Computed values

Calculations on Rb2SeCl4IBr (I4mm) (-1.2% biaxial strain in the (110) plane) with PET-OMat-S (machine-learned potential) yield a strain-induced change in total energy of 0.519 meV per atom and a mean in-plane stress (negative in compression) of -0.208 GPa. Calculations on In4GaP4Sb (Imm2) (at 3 GPa) with DFT-PBEsol yield an atomic volume of 25 A^3/atom. With WC, we obtain for Sc2GaAlN4 (P4/mmm) (at 4.5 GPa) an atomic volume of 10 A^3/atom. With MACE-MPA-0 (machine-learned potential), we obtain for Ta3N2S (P63/mmc) (remark: without LO-TO splitting) a highest phonon wavenumber at q = 0 (without LO–TO splitting) of 407 1/cm. Calculations on Be4CdTe5 (I-4m2) with DFT (LDA) yield a hole effective mass (harmonic mean over directions) of 0.307 m₀. With DFT (r2SCAN), we obtain for SnGe2SiO8 (Immm) a hole effective mass (harmonic mean over directions) of 1.351 m₀, a shear modulus (VRH average) of 130.8 GPa, a Young's modulus (Voigt–Reuss–Hill average) of 332.4 GPa, an isotropic Poisson ratio (VRH) of 0.271 and a longitudinal sound velocity vl (polycrystalline) of 8.316 km/s. Calculations on Al3NPAs (P3m1) with DFT-PBEsol yield a lowest Γ-point phonon frequency excluding acoustic modes (imaginary reported as negative) of 74.57 1/cm. With TM, we obtain for Mg4RhPd2Au (R-3m) an atomic volume of 16 A^3/atom.